First-principles data

crystal, space group, case, theory, remark, result
SrNb2O6, P21/c, Nb on Sr's site, r²SCAN with HSE06 band edges, further charges may be stable, (2+/3+) charge transition level below the CBM 1.10 eV; (1+/2+) charge transition level below the CBM 0.56 eV
AlO₄Ta, "C2/m, #12", tungsten at the tantalum position, HSE06 hybrid DFT, -, (1-/0) charge transition level below the CBM 0.72 eV
O₈Ti₃Zn₂, "P4₃32, #212", niobium at the titanium position, r²SCAN with HSE06 band edges, further charges may be stable, (0/1+) charge transition level below the CBM 0.24 eV
GeNb₂O₆, "Cc, #9", "fluorine at the oxygen position, Wyck. 4a, frac. coords. 0.06 0.08 0.29", r²SCAN with HSE06 band edges, further charges may be stable, (0/1+) charge transition level below the CBM 0.36 eV
monoclinic LaO₄Ta, -, zirconium at the lanthanum position, r²SCAN with HSE06 band edges, further charges may be stable, (0/1+) charge transition level below the CBM 0.43 eV
HfO₉Si₃Sr, "P-6c2, #188", gadolinium at the strontium position, r²SCAN with HSE06 band edges, 4f levels left out, (0/1+) charge transition level below the CBM 1.34 eV
InGa7O12, P-1, interstitial Ga, r²SCAN with HSE06 band edges, further charges may be stable, (1+/3+) charge transition level below the CBM 0.33 eV
K₂O₄U, "I4/mmm, #139", samarium at the uranium position, r²SCAN with HSE06 band edges, 4f levels left out, (3-/2-) charge transition level below the CBM 0.79 eV
C₁₄H₁₀Br₂Cu₂N₄, "C2/c, #15", "sulfur at the nitrogen position, 8f site at (0.07, 0.27, 0.09)", r²SCAN+rVV10 with HSE06 band edges, further charges may be stable, (1-/0) charge transition level below the CBM 0.13 eV
B₅Lu₃O₁₂, "Pmna, #53", "zirconium at the lutetium position, crystallographic site 4e, x/a = 0.13, y/b = 0, z/c = 0", r²SCAN with HSE06 band edges, -, (1-/0) charge transition level below the CBM 0.22 eV
romarchite (OSn), -, nitrogen at the oxygen position, HSE06 hybrid DFT, -, (1-/0) charge transition level below the CBM 0.23 eV
AgAuBa₄O₆, "Cmcm, #63", "gold on the barium site, 8g (0.15, 0.93, 0.25)", r²SCAN with HSE06 band edges, -, (3-/1-) charge transition level below the CBM 0.65 eV
beta-BaF₆Zr, -, "fluorine vacancy defect, 16o site at (0.19, 0.13, 0.75)", DD-RSH-CAM, -, (1-/0) charge transition level below the CBM 1.49 eV
baghdadite (Ca₃O₉Si₂Zr), -, cobalt at the zirconium position, r²SCAN with HSE06 band edges, -, (3-/2-) charge transition level below the CBM 0.02 eV
anatase TiO2, I41/amd, interstitial Zn, DD-RSH-CAM, further charges may be stable; this method failed its lab check on such levels, (1+/2+) charge transition level below the CBM 0.43 eV
Bi₃LuO₆, "R-3, #148", "fluorine at the oxygen position, 18f site at (0.02, 0.17, 0.87)", r²SCAN with HSE06 band edges, -, (0/1+) charge transition level below the CBM 0.81 eV
LiNb3O8, Cmcm, "W on Nb's site, site 8f at 0 0.13 0.56", r²SCAN with HSE06 band edges, further charges may be stable, (0/1+) charge transition level below the CBM 0.60 eV
SrTiO3, Imma, Ti on Sr's site, DD-RSH-CAM, "further charges may be stable; By its imaginary polar vibration the perfect crystal would distort at 0 K, and these numbers are for the undistorted form", (1+/2+) charge transition level below the CBM 1.56 eV
BiO₆VZn₂, "P-1, #2", "vanadium on the zinc site, site multiplicity 2, Wyckoff letter i, coordinates 0.28, 0.39, 0.67", r²SCAN with HSE06 band edges, -, (0/1+) charge transition level below the CBM 0.86 eV
zircon-type ErO₄P, -, zirconium at the erbium position, HSE06 hybrid DFT, 4f levels left out, (1-/0) charge transition level below the CBM 0.63 eV
Li₈Nb₂O₉, "P-1, #2", "fluorine at the oxygen position, site multiplicity 2, Wyckoff letter i, coordinates 0.02, 0.36, 0.86", r²SCAN with HSE06 band edges, further charges may be stable, (0/1+) charge transition level below the CBM 0.81 eV
fergusonite LaNbO₄, -, "chlorine at the oxygen position, 8f site at (0.24, 0.47, 0.18)", r²SCAN with HSE06 band edges, further charges may be stable, (0/1+) charge transition level below the CBM 1.40 eV
CaO₆Sc₂Ti, "R3, #146", niobium at the titanium position, r²SCAN with HSE06 band edges, further charges may be stable, (0/1+) charge transition level below the CBM 0.79 eV
scheelite-type ScVO4, I41/a, V on Sc's site, r²SCAN with HSE06 band edges, -, (1-/0) charge transition level below the CBM 0.57 eV
epsilon-Bi2O3, Pccn, Fe on Bi's site, r²SCAN with HSE06 band edges, -, (1-/0) charge transition level below the CBM 0.90 eV
O₉P₂Sr₂Ti, "Cc, #9", "titanium on the strontium site, Wyck. 4a, frac. coords. 0 0.38 0.5", r²SCAN with HSE06 band edges, further charges may be stable, (0/1+) charge transition level below the CBM 0.73 eV
BaO₁₂Sr₃Ti₄, "I4mm, #107", "oxygen vacancy defect, 8c site (0.25, 0.25, 0.51)", DD-RSH-CAM, "further charges may be stable; By its imaginary polar vibration the perfect crystal would distort at 0 K, and these numbers are for the undistorted form", (1+/2+) charge transition level below the CBM 0.48 eV
Al2S3, I41/amd, "Ti on Al's site, site 16h at 0 0.02 0.67", DD-RSH-CAM, -, (1-/0) charge transition level below the CBM 0.34 eV
O₄SnTi, "Cm, #8", "oxygen vacancy defect, Wyck. 2a, frac. coords. 0.12 0 0.78", DD-RSH-CAM, further charges may be stable, (1+/2+) charge transition level below the CBM 1.15 eV
beta-Al₂O₄Sr, "P6₃, #173", "silicon at the aluminum position, 6c site (0.02, 0.34, 0.7)", r²SCAN with HSE06 band edges, -, (1-/1+) charge transition level below the CBM 0.19 eV
InNbO₄, "C2/m, #12", tungsten at the niobium position, r²SCAN with HSE06 band edges, further charges may be stable, (0/1+) charge transition level below the CBM 0.95 eV
AgF₄NaZn, "Imma, #74", hydrogen interstitial, r²SCAN with HSE06 band edges, -, (0/1+) charge transition level below the CBM 0.92 eV